Compound & Symmetry & System & Functional & Remark & Specific surface energy [J m-2] \\
\hline
(110) AuPS4 surface & P-1 & - & r²SCAN+rVV10 & - & 0.1 \\
WCo & P63/mmc & (11-20) surface, no spin & GGA-PBEsol & - & 3.5 \\
(103) NiZrGe2 surface & P4/nmm & nonmagnetic calculation & GGA-PBEsol & - & 1.7 \\
(10-14) ilmenite-type NbNaO3 surface & R-3 & - & r²SCAN & - & 0.6 \\
Cu2CdGeTe2Se2 & Fmm2 & (010) surface & r²SCAN+rVV10 & - & 0.5 \\
(110) Ca4As2S surface & Fd-3m & - & r²SCAN+rVV10 & may be polar & 0.8 \\
(010) LiSbO3 surface & Pnna & - & r²SCAN & - & 1.3 \\
Zr4AlN2 & Cmcm & (001) surface & GGA-PBEsol & - & 2.0 \\